Calculated properties

Within ωB97M-V/SMD//B3LYP-D4, the InSb model cluster InCl<sub>2</sub>(H<sub>2</sub>O)-SbH<sub>2</sub> at the first transition state of its indium–antimony bond cleavage by HBr in aqueous medium (3 further explicit waters, etchant at 1 mol/L, its parts already together, a path on which the metal first binds the new group; at this point: In-Br forms) is found to have a WBI of the In–Sb bond to the leaving group of 1, an IAO atomic charge at the In centre of 0.84 e, an IAO charge on the leaving Sb of 0.18 e and a forming-bond In–Br Wiberg index of 0.25.

Within ωB97M-V/SMD//B3LYP-D4, the second transition state in the aqueous oxidation of the In-Sb bond of InCl2(H2O)-SbH2 (a cluster model of InSb) by H2O2 (3 further explicit waters, etchant at 1 mol/L, multistep oxidation; at this point: 2 H transfers) is found to have a WBI of the In–Sb bond to the leaving group of 0.67, an IAO atomic charge at the In centre of 1.11 e and an IAO charge on the leaving Sb of 1.05 e.

the first intermediate of In–Sb bond scission in InCl<sub>2</sub>(H<sub>2</sub>O)-SbH<sub>2</sub> (InSb cluster model) by HCl in water (3 further explicit waters, etchant at 1 mol/L, its parts already together, a path on which the metal first binds the new group; at this point: with the bond whole and a new group other than water on the metal) was studied in ωB97M-V/SMD//B3LYP-D4, where its WBI of the In–Sb bond to the leaving group equals 0.98, its IAO atomic charge at the In centre equals 0.82 e and its IAO charge on the leaving Sb equals 0.15 e.

Within ωB97M-V/SMD//B3LYP-D4, TS2 for cleavage of the In–Sb bond of the InSb model cluster InCl<sub>2</sub>(H<sub>2</sub>O)-SbH<sub>2</sub> by HF in water (3 further explicit waters, etchant at 1 mol/L, a path on which the metal first binds the new group; at this point: H transfer) is found to have a WBI of the In–Sb bond to the leaving group of 0.82, an IAO atomic charge at the In centre of 1.09 e and an IAO charge on the leaving Sb of 0.51 e.

TS2 for cleavage of the In–Sb bond of the InSb model cluster In(OH)<sub>2</sub>(H<sub>2</sub>O)-SbH<sub>2</sub> by HCl in water (3 further explicit waters, etchant at 1 mol/L, its parts already together, a path on which the metal first binds the new group; at this point: 3 H transfers) was studied in ωB97M-V/SMD//B3LYP-D4, where its WBI of the In–Sb bond to the leaving group equals 0.78, its IAO atomic charge at the In centre equals 1.23 e and its IAO charge on the leaving Sb equals 0.40 e.

the first intermediate in the aqueous oxidation of the In-Sb bond of InCl2(H2O)-SbH2 (a cluster model of InSb) by H2O2 (3 further explicit waters, etchant at 1 mol/L, multistep oxidation; at this point: with the bond whole and no new group other than water on the metal after the oxidant has split) was studied in ωB97M-V/SMD//B3LYP-D4, where its WBI of the In–Sb bond to the leaving group equals 0.73, its IAO atomic charge at the In centre equals 1.07 e and its IAO charge on the leaving Sb equals 1.07 e.

Within ωB97M-V/SMD//B3LYP-D4, the first transition state in the aqueous cleavage of the In-Sb bond of In(OH)2(H2O)-SbH2 (a cluster model of InSb) by HBr (3 further explicit waters, etchant at 1 mol/L, its parts already together, direct path with no adduct; at this point: H transfer) is found to have a WBI of the In–Sb bond to the leaving group of 0.87, an IAO atomic charge at the In centre of 1.33 e and an IAO charge on the leaving Sb of 0.40 e.